DFT results

Q: What does SOGGA11 give for RbMgH2F [P4/mmm] (+2.25% uniaxial strain along [110], other dimensions held)?
A: The lowest zone-center optical phonon frequency (negative if imaginary) is 106.7 cm^-1, the ⟨ε$_∞$⟩ is 2.912 and the isotropically averaged refractive index n(λ → ∞) is 1.706.

Task: estimate the HSE06 hybrid DFT result for TaRu$_5$ [P4/mmm, #123].
Answer: calculated VBM–CBM gap 0.00 eV